alpha-quartz SiO2 in P3221, As on Si's site next to S on O's site, in its lowest form at each charge by DD-r²SCAN (remark: the supercell may bias an open shell's anisotropy; not checked against measurements) => dE_f/dε for biaxial strain in the (001) plane, tension positive, q = 0 -110 meV/%, strain derivative of the defect formation energy for uniaxial stress along [100] (tensile strain positive), charge state 0, minimum over defect orientations -57 meV/%, strain derivative of the defect formation energy for uniaxial stress along [100] (tensile strain positive), charge state 0, maximum over defect orientations -40 meV/%
In-Ga-Zn oxide (amorphous, 3:1:2 metal atomic ratio), In atom (with a share of the trapped electrons; neighbours O at 2.14, 2.14, 2.23, 2.56 and 2.62 Å; nearest metal In at 3.05 Å; 1.74 Å from the defect) at an O vacancy with one H 2.0 Å away (charge -1; as H on metal; the missing O was bonded to 3 In; the metals nearest to the vacant site are In at 1.7 Å, In at 1.7 Å, In at 2.2 Å, Ga at 3.6 Å and Ga at 3.6 Å) by r2SCAN (remark: not checked against measurements; a learned potential made the glass; metals trap two of the electrons, and in HSE06 such forms are almost never as stable as charge +1; without the cell's charged background, about 0.2 eV higher per unit of positive charge; with the core hole its sign may differ) => initial-state In 1s core-level shift (CLS) from the mean In binding energy in the defect-free film 0.16 eV, initial-state In 1s core-level binding energy shift relative to the same atom in the defect-free structure 0.31 eV
HfO2 in Pca21, Ti on Hf's site next to a vacancy of O, charge -2, spin 1, on the O site with 4 Hf at a mean 2.18 Å, about C1 symmetry, nucleus: Hf with 6 O at 2.06 to 2.22 Å, 3.21 Å from the atom with the most spin by DD-PBE0 on HSE06 geometries (remark: hardly checked against measurements for such a metal; the electron may be partly the host's own; the isotropic part lacks core polarization) => ¹⁷⁷Hf Fermi contact hyperfine interaction -6.58 MHz, ¹⁷⁷Hf dipolar HFC A_dip (A∥ = A_iso + 2A_dip) 0.40 MHz
gaseous VCl3(NHtBu)⁺, singlet, cation of: (tert-butylamido)trichlorovanadium by PBE0-D3(BJ)//ωB97X-D3(BJ) (remark: the ion is at best metastable) => ΔE(singlet → triplet) excluding zero-point energy 0.62 eV
cubic Y2O3 in Ia-3, oxygen vacancy complexed with substitutional fluorine on the oxygen site, charge 0, spin 1/2, about C1 symmetry, nucleus: Y with 6 O at 2.24 to 2.36 Å, 3.76 Å from the atom with the most spin by r²SCAN on HSE06 geometries => site spin magnetisation (Voronoi-cell integration) 0.094 electrons
gaseous In(MeCp), name: (methylcyclopentadienyl)indium by G0W0@ωB97X-D3(BJ)//ωB97X-D3(BJ) (remark: not checked against measurements) => binding energy of occupied level 2, counted from the highest, with levels of like energy grouped 8.4 eV, binding energy of occupied level 3, counted from the highest, with levels of like energy grouped 8.9 eV, binding energy of occupied level 4, counted from the highest, with levels of like energy grouped 12.3 eV, binding energy of occupied level 5, counted from the highest, with levels of like energy grouped 12.6 eV, binding energy of occupied level 6, counted from the highest, with levels of like energy grouped 13.2 eV, binding energy of occupied level 7, counted from the highest, with levels of like energy grouped 13.5 eV
hydroxylated monoclinic ZrO2(-111), with 4.5 bridging OH per nm², Cl atom (bonded to Si, and to Zr of the surface; one of 2 alike) of intact adsorbed SiCl4, coverage 0.75 per nm² by PBEsol ΔSCF on r²SCAN+rVV10 geometries (remark: its lab check passed, but had no case like this; partly dissociated, with a bond stretched by over 18%; a bond of the surface opens) => binding energy Eb of the chlorine 2p3/2 level with respect to the vacuum level of the surface without adsorbates (calibrated to one measured line) 203.31 eV
Mo(110) with no preadsorbed species, band of the symmetric Mo-C stretch of CH bonded to two C and two Mo (mixed with the Mo-C stretch of CH bonded to two C and Mo; skeletal bend at CH bonded to two C and two Mo; one mode per cell) at the reacting site before the step C5H5* → C5H4* + H* (earlier: Cp is adsorbed alone), cell area 1.1 nm² by PBEsol (remark: not checked against measurements) => surface-normal component of the infrared intensity per cell 0.2 km/mol